r²SCAN predicts that Cd₃Mg₃TeS₃Se₂ (Cm) has a ⟨d⟩ from the Mg site to its 4 NNs of 2.575 Å.
r²SCAN predicts that Mg₄Hg₂SeTe₅ (Cm) has a ⟨d⟩ from the Mg site to its 4 NNs of 2.763 Å.
r²SCAN predicts that MgAlInS₂Te₂ (C2) has a ⟨d⟩ from the Mg site to its 4 NNs of 2.644 Å.
HSE06 predicts that Cd₃Mg₃SSe₅ (Cm) has a ⟨d⟩ from the Mg site to its 4 NNs of 2.576 Å.
HSE06 predicts that ordered Cd₀.₆₂₅Mg₀.₃₇₅S₀.₈₇₅Te₀.₁₂₅ (Cm) has a ⟨d⟩ from the Mg site to its 4 NNs of 2.491 Å.
r²SCAN gives ordered PbMg₀.₅Zn₀.₅Se₂ (Pm) a ⟨d⟩ from the Mg site to its 4 NNs of 2.570 Å.
PBEsol predicts that Na₂MgSnSSe₃ (Cm) has a ⟨d⟩ from the Mg site to its 4 NNs of 2.563 Å.
HSE06 predicts that ordered Mg₀.₂₅Hg₀.₂₅Zn₀.₅S₀.₇₅Se₀.₂₅ (Cm) has a ⟨d⟩ from the Mg site to its 4 NNs of 2.472 Å.
r²SCAN predicts that Mg4ZnSe2Te3 (Cm) has a ⟨d⟩ from the Mg site to its 4 NNs of 2.717 Å.
HSE06 gives CuMgAlSe₃ (Cm) a ⟨d⟩ from the Mg site to its 4 NNs of 2.561 Å.
r²SCAN predicts that PbMg₂ZnSe₄ (Pm) has a ⟨d⟩ from the Mg site to its 4 NNs of 2.600 Å.
HSE06 predicts that Mg₃Zn₃S₂Se₄ (Cm) has a ⟨d⟩ from the Mg site to its 4 NNs of 2.506 Å.